Computed values

Within r²SCAN, an O atom (neighbours Ga at 1.88 Å (which has 5 O), Ga at 2.10 Å (5 O), In at 2.27 Å (6 O), In at 2.36 Å (4 O); 1.99 Å from the defect) at an O vacancy holding one H (charge -1; as H on metal; the missing O was bonded to 1 In, 1 Ga and 2 Zn; nearest metals Ga at 1.5 Å, Zn at 1.9 Å, Zn at 2.6 Å, In at 2.7 Å and Ga at 3.6 Å) in amorphous In-Ga-Zn oxide (In:Ga:Zn = 1:3:2) (remark: not checked against measurements; a learned potential made the glass; it may ionize in a larger cell; metals trap two of the electrons, and in HSE06 such forms are almost never as stable as charge +1; without the cell's charged background, about 0.2 eV higher per unit of positive charge; with the core hole its sign may differ) is found to have an initial-state O 1s core-level binding energy shift relative to the O average in the defect-free film of -0.61 eV and an initial-state O 1s core-level binding energy shift relative to the same atom in the defect-free structure of -0.99 eV.

Within r²SCAN, an O atom (bonded to 2 In and 1 Ga; 3.39 Å from the defect) at an O vacancy (charge +2; the missing O was bonded to 2 Ga and 1 Zn; nearest metals Ga at 2.1 Å, Zn at 2.4 Å, Zn at 3.1 Å, Ga at 3.2 Å and Zn at 3.5 Å) in In-Ga-Zn oxide (amorphous, 1:1:2 metal atomic ratio) (remark: not checked against measurements; a learned potential made the glass; without the cell's charged background, about 0.2 eV higher per unit of positive charge; with the core hole its sign may differ) is found to have an initial-state O 1s core-level binding energy shift relative to the O average in the defect-free film of 0.09 eV and an initial-state O 1s core-level binding energy shift relative to the same atom in the defect-free structure of 0.22 eV.

Within r²SCAN, an O atom (bonded to 3 Ga; to 4 Ga without the defect; 2.05 Å from the defect) at an O vacancy (charge +2; the missing O was bonded to 3 Ga; nearest metals Ga at 2.3 Å, Ga at 2.3 Å, Ga at 2.6 Å, Ga at 2.8 Å and Ga at 3.5 Å) in amorphous gallium zinc oxide with an atomic Ga:Zn ratio of 5:1 (remark: not checked against measurements; a learned potential made the glass; without the cell's charged background, about 0.2 eV higher per unit of positive charge; with the core hole its sign may differ) is found to have an initial-state O 1s core-level binding energy shift relative to the O average in the defect-free film of 0.21 eV and an initial-state O 1s core-level binding energy shift relative to the same atom in the defect-free structure of -0.06 eV.

Within r²SCAN, an O atom (bonded to 1 In and 3 Zn; to 1 In and 2 Zn without the defect; 2.57 Å from the defect) at interstitial H (charge -1; as H on metal; nearest metals In at 1.8 Å, Ga at 2.7 Å, Zn at 2.9 Å, Ga at 2.9 Å and In at 2.9 Å) in amorphous InGaZnO4 (cooled at 3 K/ps) (remark: not checked against measurements; a learned potential made the glass; usually not the lowest form at this charge; includes a lasting rearrangement of the glass; without the cell's charged background, about 0.2 eV higher per unit of positive charge; with the core hole its sign may differ) is found to have an initial-state O 1s core-level binding energy shift relative to the O average in the defect-free film of -0.24 eV and an initial-state O 1s core-level binding energy shift relative to the same atom in the defect-free structure of 0.03 eV.

Within r²SCAN, an O atom (bonded to 4 In; 3.05 Å from the defect) at an O vacancy holding two H (charge 0; as two H on metals; the missing O was bonded to 4 In; nearest metals In at 2.0 Å, In at 2.2 Å, In at 2.3 Å, In at 2.6 Å and In at 3.7 Å) in In2O3 in the amorphous phase (remark: not checked against measurements; a learned potential made the glass; with the core hole its sign may differ) is found to have an initial-state O 1s core-level binding energy shift relative to the O average in the defect-free film of 0.30 eV and an initial-state O 1s core-level binding energy shift relative to the same atom in the defect-free structure of 0.10 eV.

Within r²SCAN, an O atom (neighbours Zn at 2.05 Å (which has 4 O), In at 2.05 Å (5 O), Zn at 2.07 Å (4 O), In at 2.28 Å (5 O); 2.5 Å from the defect) at an O vacancy (charge +2; the missing O was bonded to 1 In and 3 Zn; nearest metals Zn at 2.0 Å, Zn at 2.0 Å, Zn at 2.3 Å, In at 2.7 Å and In at 3.3 Å) in amorphous indium zinc oxide with an atomic In:Zn ratio of 2:1 (remark: not checked against measurements; a learned potential made the glass; without the cell's charged background, about 0.2 eV higher per unit of positive charge; with the core hole its sign may differ) is found to have an initial-state O 1s core-level binding energy shift relative to the O average in the defect-free film of 0.33 eV and an initial-state O 1s core-level binding energy shift relative to the same atom in the defect-free structure of 0.70 eV.

Within r²SCAN, an O atom (bonded to 1 In and 2 Ga; 1.65 Å from the defect) at interstitial H (charge +1; as a hydroxyl; nearest metals In at 2.5 Å, Ga at 2.5 Å, In at 2.6 Å, Ga at 3.0 Å and Ga at 3.0 Å) in In-Ga-Zn oxide (amorphous, 1:2:1 metal atomic ratio) (remark: not checked against measurements; a learned potential made the glass; includes a lasting rearrangement of the glass; without the cell's charged background, about 0.2 eV higher per unit of positive charge; with the core hole its sign may differ) is found to have an initial-state O 1s core-level binding energy shift relative to the O average in the defect-free film of -0.30 eV and an initial-state O 1s core-level binding energy shift relative to the same atom in the defect-free structure of 0.12 eV.

Within r²SCAN, an O atom (bonded to 2 In and 2 Zn; 2.84 Å from the defect) at interstitial H (charge -1; as H on metal; nearest metals Zn at 1.7 Å, In at 1.9 Å, Zn at 2.5 Å, Zn at 3.2 Å and In at 3.3 Å) in amorphous indium zinc oxide with an atomic In:Zn ratio of 1:1 (remark: not checked against measurements; a learned potential made the glass; usually not the lowest form at this charge; without the cell's charged background, about 0.2 eV higher per unit of positive charge; with the core hole its sign may differ) is found to have an initial-state O 1s core-level binding energy shift relative to the O average in the defect-free film of -0.23 eV and an initial-state O 1s core-level binding energy shift relative to the same atom in the defect-free structure of 0.06 eV.